DFT results

Formula; Symmetry; System; Method; Remark; Result
SnAs; R3m; sheet, 1 layer; rMS-RPBEl; -; E_vac − E_CBM 3.89 eV
rock-salt HfN; Fm-3m; -; DFT-PBEsol; -; near-Fermi-level density of states (DOS, window half-width ≈ 0.4 eV) 0.288 states/eV per atom
As2O3; #5; 2D sheet, layer count 2; DFT (LDA); -; ionisation energy 6.07 eV
CuZnBi intermetallic; -; Sn_{Bi} in a sheet, 1 in every 8 substituted; DFT (LDA); doubtful; work function φ 4.30 eV
Sr4MgZn3 intermetallic; #25; Hf_{Sr} (next to 2 Mg and 5 Zn), 1 in every 16 substituted; HSE03; -; near-Fermi-level density of states (DOS, window half-width ≈ 0.4 eV) 0.779 states/eV per atom
Ti2WMoC4; R3m; (11-20) surface, 6.1 Å film; DFT (LDA); -; near-Fermi-level density of states (DOS, window half-width ≈ 0.2 eV) 0.438 states/eV per atom
Ti4TaFe5; P4/mmm; (110) surface, 4.2 Å film; DFT-r2SCAN; doubtful; net magnetization 0.32 μB per atom
MgTi2Ir2Co2Al; P-4m2; Cd substituting for Al, 1 in 4; DFT-PBEsol; -; ΔE_sub 2.26 eV
Mo2IrNiGe2; P-4m2; (001) surface, 18.9 Å film; DFT-HSE06; -; "near-Fermi-level density of states (DOS, window half-width ≈ 0.2 eV) 0.367 states/eV per atom; near-E_F spin polarization 13.65 %; maximum site-projected spin moment 1.197 Bohr magnetons"
LaRuCoB2 (lanthanum ruthenium cobalt boride); #119; V_{B}^×, 25-atom simulation cell; DFT-PBEsol; -; near-Fermi-level density of states (DOS, window half-width ≈ 0.4 eV) 0.629 states/eV per atom
Y2Ni4AlSi3 (yttrium nickel aluminum silicide); #115; Al_{Si}^× (4-fold site), 30-atom simulation cell; r2SCAN+SOC; -; near-Fermi-level density of states (DOS, window half-width ≈ 0.4 eV) 0.604 states/eV per atom
Y2Pt9Ag intermetallic; #123; -; optB88-vdW; -; near-Fermi-level density of states (DOS, window half-width ≈ 0.4 eV) 0.780 states/eV per atom
RbK2H2F; #139; -; DFT-HSE06; -; formation energy from the elements -1.06 eV atom⁻¹
HfZrNb2N4 (hafnium zirconium niobium nitride); #156; (11-20)-oriented surface, 6.1 Å thick; HSEsol; -; calculated bandgap 0.00 eV
TaPt9Ga2; P4/mmm; -; DFT-r2SCAN; -; near-Fermi-level density of states (DOS, window half-width ≈ 0.4 eV) 0.400 states/eV per atom
FrScSe2; P63/mmc; (11-20) surface, 4.0 Å film; PET-MAD-S 1.6 (machine-learned potential); -; E_surf 0.23 J/m2
WPd2; I4/mmm; neutral Pd-on-W antisite, 27-atom cell; DFT-r2SCAN; -; near-Fermi-level density of states (DOS, window half-width ≈ 0.4 eV) 0.705 states/eV per atom
Ta7NbC4 (tantalum niobium carbide); #156; Ge_{C} (site 4 of 4), 1 in every 16 substituted; DFT-HSE06; doubtful: it includes the strain energy of another functional's geometry; ΔE_sub 5.45 eV
Ba4ZnIn2 intermetallic; #139; Pb_{In}, 1 in every 8 substituted; optB88-vdW; doubtful: it includes the strain energy of another functional's geometry; ΔE_sub -0.36 eV
Y8CoIn3 intermetallic; #186; V_{Y}^× (site 4 of 4), 24-atom simulation cell, with respect to the elemental phases; DFT-PBEsol; -; formation enthalpy 2.21 eV
Ba2RhAgN (barium rhodium silver nitride); #123; -; DFT-r2SCAN; -; "near-Fermi-level density of states (DOS, window half-width ≈ 0.4 eV) 0.388 states/eV per atom; Hill shear modulus 28.35 GPa; VRH-averaged elastic modulus E 73.54 GPa; C11 95.10 GPa; C12 23.00 GPa; C13 28.73 GPa"
CaCr2HfO6 (calcium chromium hafnium oxide); #146; Ni_{Cr} (site 1 of 2), 1 in every 8 substituted; DFT-r2SCAN; -; "unit-cell edge length a 5.290 Å; lattice constant c 13.62 Å; mean dopant–neighbour distance over the 6 closest atoms 2.066 Å; change in average atomic volume -0.220 %"
Sr2Ni4SnAs3 (strontium nickel tin arsenide); #115; -; DFT-HSE06; -; near-Fermi-level density of states (DOS, window half-width ≈ 0.4 eV) 0.433 states/eV per atom
SrPt3 intermetallic; #12; -; r2SCAN+D3(BJ)-ATM; -; near-Fermi-level density of states (DOS, window half-width ≈ 0.4 eV) 0.545 states/eV per atom
TiAg2Al9 intermetallic; #123; Ga_{Al} (site 4 of 4), doped with 11.1% gallium; DFT-r2SCAN; -; "unit-cell edge length a 3.958 Å; lattice constant c 12.46 Å; mean dopant–neighbour distance over the 12 closest atoms 2.881 Å; change in average atomic volume 0.394 %"
Mg2LaAu4Zn intermetallic; #166; (10-10)-oriented surface, 5.2 Å thick; DFT-PBEsol; -; work function φ 3.84 eV
MgCd4O5; I4/mmm; -; SevenNet-0 (machine-learned potential); without LO-TO splitting; highest Γ-point phonon frequency 523 cm^-1
CoCuPt2NiAl5; #38; -; DFT-r2SCAN; -; "crystal density 8.953 g cm⁻³; average nearest-neighbor distance ⟨d_NN⟩ 2.512 Å; unit-cell edge length a 3.037 Å; unit-cell edge length b 4.149 Å; lattice constant c 20.80 Å; mean interatomic distance between cobalt and its 8 nearest neighbouring atoms 2.515 Å"
rutile SnO2; P42/mnm; -; TPSS; -; median energy of optical excitations 8.231 eV
Fe2Ir3 intermetallic; #166; -; SevenNet-l3i5 (machine-learned potential); -; formation energy from the elements 0.05 eV atom⁻¹
Ba2Pt6GaAs (barium platinum gallium arsenide); #166; (11-20)-oriented surface, 13.4 Å thick; DFT-r2SCAN; -; E_surf 0.95 J/m2
RuSn2 intermetallic; #140; Rh_{Ru}, 1 in every 8 substituted; r2SCAN+SOC; doubtful: it includes the strain energy of another functional's geometry; ΔE_sub -0.87 eV